Computed values

r2SCAN+rVV10 gives the reaction Si-O + HF → Si-F + H-O of one molecule with one Si-O bond in Si32P4O74 model of phosphosilicate glass with one phosphorus atom per eight silicon atoms (a single typical 1.62 Å bond between the attacked Si (bound to 4 O) and the leaving O (bound to 2 Si, bond angle 148°)) (remark: the glass is a bond-switching model) a zero-point energy correction to the pre-reaction complex energy (relative to the free gas and the empty glass) of 0.08 eV, a change in zero-point energy from the isolated gas molecule and empty glass to the transition state of 0.02 eV and a zero-point contribution to the energy of reaction (referenced to the isolated molecule and pristine glass) of 0.10 eV.

r2SCAN+rVV10 predicts that the reaction Al(OCH3)3* → Al vacancy + Al(OCH3)3(g) at a top Al atom (originally bonded to 2 O and 2 F) on a-Al2O3 with 7.2 F/nm² (in-plane supercell area: 1.11 nm2) (remark: not checked against measurements; a state may be metastable; one patch of a glass that a learned potential made; the surface is metastable, as it has a lower form) has a desorption energy of the etching product of 3.32 eV.

PBEsol predicts that w-AlN with 2.08% P on the anion sublattice (Al48PN47 supercell, cell shape and volume relaxed to zero stress) (remark: the same calculation in r2SCAN+rVV10 missed its lab check) has an in-plane optical dielectric constant (perpendicular to c) of 4.66 and an out-of-plane optical dielectric constant (parallel to c) of 4.91.

r2SCAN+rVV10 gives the band of the O-H stretch of hydrogen-bonded OH bonded to two Hf (2 modes per cell) at the reacting site before the step O-H* + WF6 → O-WF5* + HF on hydroxylated (-111) face of monoclinic-phase HfO2 with singly coordinated OH at 2.3 nm⁻² and bridging OH at 2.3 nm⁻² (slab model with a cell area of 1.3 nm²) (remark: such values missed their lab check in r2SCAN+rVV10) an intensity-weighted average harmonic wavenumber of 3110 1/cm and a vibrational wavenumber in the harmonic approximation with hydrogen exchanged for deuterium of 2269 1/cm.